Simulation summary

| Crystal | Space group | Case | Functional | Remark | Result |
|---|---|---|---|---|---|
| TaSi | P2₁3 | (001) surface, 10.0 Å film | HSE06 | doubtful: it includes the strain energy of another functional's geometry | γ_surf 2.4 J m-2 |
| BaCaMg | I4mm | - | r²SCAN | - | lattice parameter along the a axis 4.172 Å; c-axis lattice parameter 14.55 Å |
| HfPTe | Immm | (100) surface, 10.8 Å film | LDA | - | vacuum work function 4.7 eV |
| Na₂CdSnBr₆ | R3 | neutral bromine self-interstitial (Brᵢ), 30-atom cell, from the pure elements | SevenNet-l3i5+D3(BJ) (machine-learned potential) | - | E_f -0.2 eV |
| CaSb | P6₃/mmc | - | HSE06 | doubtful: it includes the strain energy of another functional's geometry | formation energy per atom -1.0 eV atom⁻¹ |
| Sr₂ZnPAs | P2₁/m | - | SOGGA | - | m_h* (harmonic average over directions) 0.131 m_0 |
| TiRuPtAl | P4mm | (110) surface, 11.1 Å film | MS1 | - | vacuum work function 4.5 eV |
| Mg₃Zr | P6₃/mmc | neutral magnesium vacancy (V_Mg), 24-atom cell | r²SCAN | - | density of states within about 0.4 eV of the Fermi energy 0.681 states/eV per atom |
| AsP3 | R3 | neutral As vacancy, 36-atom cell, P-rich | SevenNet-l3i5 (machine-learned potential) | - | E_f 0.9 eV |
| Ag8AlGa5 | Pm | - | r²SCAN | - | calculated density 8.649 g/cm^3; avg. NN distance r_NN 2.788 Å; lattice parameter along the a axis 5.087 Å; lattice parameter b 2.971 Å; c-axis lattice parameter 15.83 Å; β (conventional cell) 96.20 ° |
| Ti₅S₄ | I4/m | - | PBEsol | - | density of states within about 0.4 eV of the Fermi energy 0.730 states/eV per atom |
| RuIr3Co3 | P63/m | Fe substituting for Ru, 1 in 4 | HSE06 | - | density of states within about 0.4 eV of the Fermi energy 0.418 states/eV per atom; spin polarization around the Fermi energy 7.63 %; maximum local spin moment 3.426 μ_B |